DFT results

We ran r2SCAN+rVV10 on GdRbSeS in R3m and found that its m* of holes parallel to the (001) plane is 0.66 m_0 and its hole mass parallel to the c-axis is 4.5 m_0.

When Ca2Si5N8 in P21 is calculated with r2SCAN, the hole mass m_h at 17 degrees from [10−1] is 1.4 m_0, the effective hole mass parallel to b is 5.4 m_0 and the hole effective mass at 23° from the normal to the bc plane is 6.4 m_0.

We ran r2SCAN+rVV10 on Pa2O3Br4 in C2/m and found that its hole effective mass at 22 degrees from the crystallographic c direction is 0.62 m_0, its effective hole mass parallel to b is 1.6 m_0 and its hole mass m_h at 8 degrees from [101] is 2.1 m_0.

When Al2CuNaSe4 in I-42m is calculated with r2SCAN, the m* of holes parallel to the (001) plane is 1.8 m_0 and the hole mass parallel to the c-axis is 2.1 m_0.

We ran r2SCAN on Li8P2S in Immm and found that its hole effective mass along a is 0.30 m_0, its effective hole mass parallel to b is 1.1 m_0 and its hole mass parallel to the c-axis is 14 m_0.

When YPmK2O4 in P2/m is calculated with r2SCAN, the hole effective mass at 5 degrees from the crystallographic a direction is 1.8 m_0, the effective hole mass parallel to b is 2.2 m_0 and the effective hole mass along a direction tilted 5° from the normal to the a–b plane is 6.9 m_0.

We ran r2SCAN+U on CrBe2RbF8 in R-3 and found that its m* of holes parallel to the (001) plane is 36 m_0.

When MgNiCm2O6 in R-3 is calculated with r2SCAN+U, the m* of holes parallel to the (001) plane is 2.9 m_0 and the hole mass parallel to the c-axis is 4.5 m_0.

When ZnGe2Br6 in C2/c is calculated with r2SCAN+rVV10, the hole effective mass at 4 degrees from the crystallographic c direction is 0.42 m_0, the effective hole mass parallel to b is 0.98 m_0 and the hole effective mass at 4° from the normal to the bc plane is 1.3 m_0.

When C14H14IN3 in P-1 is calculated with r2SCAN+rVV10, the hole effective mass along a is 4.4 m_0 and the effective hole mass along a direction tilted 17° from the normal to the a–b plane is 26 m_0.

When Mg3Li2Cl8 in C2/m is calculated with r2SCAN, the hole effective mass at 20° from the normal to the bc plane is 0.96 m_0, the effective hole mass parallel to b is 4.8 m_0 and the hole effective mass at 20 degrees from the crystallographic c direction is 8.6 m_0.

We ran r2SCAN on CuAgF3 in C2/m and found that its effective hole mass parallel to b is 1.6 m_0 and its hole mass parallel to the c-axis is 4.9 m_0.